First-principles data

At the transition-state theory on optB88-vdW//r2SCAN+rVV10 level, the reaction MoOF3* + H2 → MoHF3(OH)* on methylated amorphous SiO2 (a model of SiOCH), with 2.8 Si-CH3 and 1.4 OH per nm², carrying the product of O-H* + MoOF4 → O-MoOF3* + HF (1.45 nm² cell, gas at 10 Pa) (remark: not checked against measurements; one patch of a glass that a learned potential made; the adsorbed and transition states count from slightly different forms of the surface; the reference surface relaxed to a lower form; the slab may have a lower form; with estimated vibrations) shows a base-10 logarithm of the unimolecular rate constant from the adsorbed state in s⁻¹ at 250 °C of -9.6.